DFT results

Calculations on WTi2SnS8 in C2/m with GFN1-xTB (tight binding) yield a density of states within about 0.4 eV of the Fermi level of 0.743 states/eV per atom.
Calculations on a mercury-for-gallium substitution in RuCoGaGe in #216 (1 in 8) with HSE06 yield a substitution energy of 2.26 eV.
With r2SCAN, we obtain for FeRhS4 in #14 a density of states within about 0.4 eV of the Fermi level of 0.633 states/eV per atom.
Calculations on a neutral Ar interstitial in In4AlPAs4 in Cm (30-atom cell, from the pure elements) with LDA (remark: doubtful: it includes the strain energy of another functional's geometry) yield a defect formation energy of 2.64 eV.
Calculations on RbLi2BiCl6 in #148 with HSE06 yield a theoretical band gap of 4.77 eV.
With PBEsol, we obtain for a chlorine-for-oxygen substitution in pyrite-type IrO2 (1 in 16) a density of states within about 0.4 eV of the Fermi level of 0.613 states/eV per atom.
With r2SCAN, we obtain for the neutral tungsten vacancy (next to 6 Ta and 2 W) in Ta2W3 in #166 (35-atom cell, Ta-rich) a defect formation energy of 3.30 eV.
Calculations on a (001) film of Ti2Co7 (about 12 Å thick) with vdW-DF-C09 yield a work function of 4.58 eV.
With MACE-MPA-0 (machine-learned potential), we obtain for the (11-20) surface of HfTi3C2N2 in R3m (6.1 Å film) a surface energy of 2.89 J/m².
Calculations on a tin-for-tantalum substitution in Mg2TaN3 in #12 (1 in 6) with MACE-MPA-0 (machine-learned potential) yield a substitution energy of 4.79 eV.
With PET-MAD-S 1.6 (machine-learned potential), we obtain for Ca4Zn2Al in #166 a lowest optical phonon at the zone centre (negative if imaginary) of 85.09 cm⁻¹.
Calculations on ZrWSi in Pnma with PBEsol yield a volume of 16.5 Å³ per atom.
With r2SCAN, we obtain for an antimony-for-tin substitution in Pb5Sn2Se7 in #2 (1 in 4) (remark: doubtful: it includes the strain energy of another functional's geometry) a substitution energy of 1.05 eV.
Calculations on La2RuZn3 in #166 with PBEsol yield a density of states within about 0.4 eV of the Fermi level of 0.770 states/eV per atom.
With PBEsol+D3, we obtain for a SrCaAuZn(010) slab in #38 (4.3 Å film) a work function of 2.58 eV.
Calculations on ZnCuMo2O8 in #2 with PBEsol (remark: doubtful) yield a lattice constant b of 6.007 Å and a lattice constant c of 6.096 Å.
With PBEsol, we obtain for Pt2AgIrCu4Al12 in #8 a mean distance from Ag to its 11 nearest neighbours of 2.731 Å and a mean distance from Ir to its 11 nearest neighbours of 2.659 Å.
Calculations on SnGeSi5C in #82 with TASK yield a hole mass (harmonic mean over directions) of 0.331 m_e.
Calculations on a (11-20)-cut slab of Mg3Pd (about 12 Å thick, with Cd for the outermost Mg) with HSE06 yield a theoretical band gap of 0.00 eV.
With r2SCAN, we obtain for an aluminum-for-indium substitution (site 4 of 6) in In6GaAs2Sb5 in #160 (4.17% Al) a lattice constant a of 4.502 Å, a lattice constant c of 77.16 Å, a mean distance from the doped site to its 4 nearest neighbours of 2.679 Å and a change in volume per atom of -0.699 %.
Calculations on a neutral Y-on-In antisite (site 2 of 2) in LaYIn6 in P-6m2 (24-atom cell) with r2SCAN yield a mean outward shift of the defect site's first shell of neighbours of 0.017 Å and a largest shift of a host atom of 0.284 Å.
Calculations on an ordered K2.5Li0.5Sb(10-10) slab in #166 (5.1 Å film) with HSE06 yield a theoretical smallest direct gap of 0.457 eV.
Calculations on a (100)-cut slab of RuRh3 (about 8 Å thick, with Co for the outermost Ru) with PBEsol yield a density of states within about 0.2 eV of the Fermi level of 1.611 states/eV per atom, a spin polarisation near the Fermi level of -15.90 % and a largest spin moment on one atom of 1.884 μB.
With r²SCAN+D3(BJ), we obtain for an oxygen-for-sulfur substitution (site 1 of 4) in ordered HfSSe0.75Te0.25 in #156 (1 in 12) a lattice constant a of 3.691 Å, a lattice constant c of 24.53 Å, a mean distance from the doped site to its 3 nearest neighbours of 2.113 Å and a change in volume per atom of -1.099 %.
Calculations on GdNiAl in #189 with SevenNet-0 (machine-learned potential) yield a bulk modulus of 92 GPa.
Calculations on AgIn3Sn2S8 in #160 with LDA yield a density of states within about 0.4 eV of the Fermi level of 0.106 states/eV per atom.
With optB88-vdW, we obtain for a (100)-cut slab of NbPd (about 9 Å thick (on the ordered crystal's own axes), with Ta for the outermost Nb) a work function of 4.76 eV.
With r²SCAN+D3(BJ), we obtain for SbPS in #1 a volume of 26.2 Å³ per atom.
Calculations on the (110) surface of Ir4Ni5 in I4/mmm (16.5 Å film) with r2SCAN yield a surface energy of 2.74 J/m².
With HSE06, we obtain for the (001) surface of CsZnBr3 in C2/m (5.8 Å film) a mean distance to the nearest neighbour of 2.651 Å, a distance between the film's outermost nuclei of 2.905 Å and a shortest distance between two atoms of 2.371 Å.
With r2SCAN, we obtain for the (001) surface of ScGe2 in Cmcm (7.6 Å film) a mean distance to the nearest neighbour of 2.611 Å, a distance between the film's outermost nuclei of 5.942 Å and a shortest distance between two atoms of 2.482 Å.
With HSE06+D3(BJ), we obtain for NbSnTe2SSe in #6 (remark: doubtful: it includes the strain energy of another functional's geometry) an energy of mixing from NbSnS3Se and NbSnTe3Se in the Pm structure of 8.604 meV/atom.